{"compound": "Rb3SmP2S8", "space_group": "P21", "method": "HSE06", "high-frequency dielectric constant ε∞": 3.88, "refractive index": 1.97, "Δn": 0.124, "below-gap reflectance": 0.106, "clamped-ion polarisability [Å³ per formula unit]": 43.2}
{"compound": "K3Ni2F7", "space_group": "I4/mmm", "method": "HSE06", "high-frequency dielectric constant ε∞": 2.17, "refractive index": 1.47, "Δn": 0.010, "below-gap reflectance": 0.037, "clamped-ion polarisability [Å³ per formula unit]": 11.4}
{"compound": "Tb3CuSnS7", "space_group": "P6_3, No. 173", "method": "r2SCAN", "high-frequency dielectric constant ε∞": 7.13, "phonon contribution to the static permittivity": 8.08, "refractive index": 2.67, "Δn": 0.023, "below-gap reflectance": 0.207, "clamped-ion polarisability [Å³ per formula unit]": 41.3}
{"compound": "GaGeSbSe", "space_group": "P3m1", "method": "r2SCAN and r2SCAN+rVV10", "high-frequency dielectric constant ε∞": 10.7, "phonon contribution to the static permittivity": 1.68, "refractive index": 3.27, "Δn": 0.321, "below-gap reflectance": 0.283, "clamped-ion polarisability [Å³ per formula unit]": 19.9}
{"compound": "V3As2O9", "space_group": "P4bm, No. 100", "method": "HSE06", "high-frequency dielectric constant ε∞": 4.25, "refractive index": 2.06, "Δn": 0.004, "below-gap reflectance": 0.120, "clamped-ion polarisability [Å³ per formula unit]": 21.2}
{"compound": "double perovskite Sr2AlSbO6", "method": "HSE06", "high-frequency dielectric constant ε∞": 3.55, "refractive index": 1.88, "Δn": 0.000, "below-gap reflectance": 0.094, "clamped-ion polarisability [Å³ per formula unit]": 12.9}
{"compound": "CaWF5", "space_group": "C2/c, No. 15", "method": "r2SCAN+U and HSE06", "high-frequency dielectric constant ε∞": 2.22, "phonon contribution to the static permittivity": 3.05, "refractive index": 1.49, "Δn": 0.025, "below-gap reflectance": 0.039, "clamped-ion polarisability [Å³ per formula unit]": 7.70}
{"compound": "Ni2PtF8", "space_group": "C2/m", "method": "r2SCAN+U and HSE06", "high-frequency dielectric constant ε∞": 2.80, "phonon contribution to the static permittivity": 2.22, "refractive index": 1.67, "Δn": 0.104, "below-gap reflectance": 0.063, "clamped-ion polarisability [Å³ per formula unit]": 11.6}